First-principles data

O-covered Ir(111) (0.25 ML, fcc sites, 2×2), surface Ir atom (bonded to 9 Ir, and to O of the adsorbate; 1.2 Å below the adsorbate-free surface's top heavy atom) beside intact adsorbed H2O2, areal coverage of 0.98 per square nanometer by RPBE ΔSCF on r²SCAN+rVV10 geometries (remark: at best metastable, as a reacted form is lower) → Ir 4f7/2 binding energy (referenced to the Fermi level, calibrated to one measured line) 60.46 eV, XPS chemical shift of Ir 4f7/2 from the substrate component -0.35 eV